| Compound | Symmetry | Case | Method | Result |
|---|---|---|---|---|
| fluorite-type cobalt disilicide | Fm-3m | Mg on the Si site, 1/16 substitution | DFT-r2SCAN | unit-cell edge length a 5.354 Å; doped-site bond distance d_avg, averaged over the 4 nearest neighbours 2.416 Å; atomic volume change ΔΩ/Ω_0 2.227 % |
| orthorhombic Sr4MgZn3 | Pmm2 | Ca on the Sr site (next to 7 Zn), 1/16 substitution | DFT-r2SCAN | unit-cell edge length a 4.676 Å; unit-cell parameter b 4.720 Å; cell parameter along the c axis 11.96 Å; doped-site bond distance d_avg, averaged over the 7 nearest neighbours 3.351 Å; atomic volume change ΔΩ/Ω_0 -1.100 % |
| orthorhombic CaYZn10 | Pmmm | - | DFT-r2SCAN | unit-cell edge length a 4.148 Å; unit-cell parameter b 5.288 Å; cell parameter along the c axis 9.195 Å |
| rhombohedral Ba3W2O9 | R-3c | Rb on the Ba site, 1/6 substitution | DFT-HSE06 | unit-cell edge length a 10.26 Å; cell parameter along the c axis 14.47 Å; doped-site bond distance d_avg, averaged over the 12 nearest neighbours 3.109 Å; atomic volume change ΔΩ/Ω_0 4.760 % |
| orthorhombic magnesium orthogermanate | Imma | Nb on the Ge site, 1/4 substitution | DFT-r2SCAN | unit-cell edge length a 6.009 Å; unit-cell parameter b 5.930 Å; cell parameter along the c axis 8.348 Å; doped-site bond distance d_avg, averaged over the 6 nearest neighbours 2.053 Å; atomic volume change ΔΩ/Ω_0 2.947 % |
| rhombohedral Ce3AlC | R-3m | Pb on the Al site, 1/7 substitution | DFT-PBEsol | unit-cell edge length a 6.884 Å; cell parameter along the c axis 8.428 Å; doped-site bond distance d_avg, averaged over the 12 nearest neighbours 3.484 Å; atomic volume change ΔΩ/Ω_0 0.661 % |
| Ba8Pd3P | R-3m | As substituting for P, 1 in 4 | DFT-r2SCAN | unit-cell edge length a 9.330 Å; cell parameter along the c axis 22.96 Å; doped-site bond distance d_avg, averaged over the 6 nearest neighbours 3.216 Å; atomic volume change ΔΩ/Ω_0 0.350 % |
| rhombohedral CsLuTe2 | R-3m | - | DFT-r2SCAN | unit-cell edge length a 4.463 Å; cell parameter along the c axis 26.68 Å |
| tetragonal ZrTi4Co | P4/mmm | Ta on the Zr site, 1/4 substitution | DFT-PBEsol | unit-cell edge length a 2.950 Å; cell parameter along the c axis 11.00 Å; doped-site bond distance d_avg, averaged over the 12 nearest neighbours 2.979 Å; atomic volume change ΔΩ/Ω_0 -1.219 % |
| tetragonal Ga2Se2Te | I4_1md | Zn on the Ga site, 1/16 substitution | DFT-r2SCAN | unit-cell edge length a 7.326 Å; cell parameter along the c axis 10.85 Å; doped-site bond distance d_avg, averaged over the 4 nearest neighbours 2.518 Å; atomic volume change ΔΩ/Ω_0 -0.227 % |
| monoclinic Sc2Mn2Ga2C | C2/m | - | DFT-r2SCAN | unit-cell edge length a 10.40 Å; unit-cell parameter b 3.302 Å; cell parameter along the c axis 7.005 Å; volumetric mass density 5.797 g/cm3; average nearest-neighbour interatomic distance 2.139 Å; lattice parameter β (conventional cell) 123.3 deg |
| silicon monotelluride | - | Al on the Si site in a sheet, 1/18 substitution | DFT-r2SCAN | unit-cell edge length a 3.850 Å; unit-cell parameter b 4.081 Å; vertical distance between the top and bottom atoms 4.688 Å; doped-site bond distance d_avg, averaged over the 4 nearest neighbours 2.543 Å; relative change in area per atom 0.150 % |